{"compound": "Pd5TlAs", "space_group": "P4/mmm, tetragonal", "method": "GGA-PBE", "ΔH_f [eV/atom]": -0.34}
{"compound": "SrAuSn3", "space_group": "I4mm, tetragonal", "method": "r²SCAN", "ΔH_f [eV/atom]": -0.44}